MnP-type PdSi (Pnma): calculated and measured properties

### Band gap
| source | value | notes |
|---|---|---|
| LAK | 0.00 eV | calculated |
| HSE12 | 0.00 eV | calculated |
| PBEsol+DMFT | 0.00 eV | calculated |
| HSE06 | 0.00 eV | calculated |
| PBEsol | 0.00 eV | calculated |
| LDA | 0.00 eV | calculated |
| revTPSS | 0.00 eV | calculated |
| r2SCAN | 0.00 eV | calculated |
| PBE | 0.00 eV | calculated |
| revPBE | 0.00 eV | calculated |
| PW91 | 0.00 eV | calculated |
| HSE12s | 0.00 eV | calculated |
| OFR2 | 0.00 eV | calculated |
| RPBE | 0.00 eV | calculated |
| expt. | 0 eV | B31, a metal, no gap |

### Density
| source | value | notes |
|---|---|---|
| r2SCAN | 7.56 g/cm³ | calculated |
| r²SCAN+rVV10 | 7.63 g/cm³ | calculated |
| LDA | 7.821 g/cm³ | calculated |
| PBEsol | 7.68 g/cm³ | calculated |
| PBE | 7.42 g/cm³ | calculated |
| expt. | 7.76 g/cm³ | MnP type |
| expt. | 7.693 g/cm³ | MnP type, X-ray density |

### Superconducting temperature
| source | value | notes |
|---|---|---|
| anisotropic Eliashberg theory in r²SCAN | 0.2 K | calculated |
| r²SCAN, by McMillan's formula | 0.16 K | calculated |
| isotropic Eliashberg theory in PBEsol | 0 K | calculated |
| isotropic Eliashberg theory in r²SCAN | 0.1 K | calculated |
| r²SCAN, by Allen and Dynes formula | 0.16 K | calculated |
| r2SCAN | 0.14 K | calculated |
| anisotropic Eliashberg theory in PBEsol | 0.1 K | calculated |
| expt. | 0.93 K | B31 |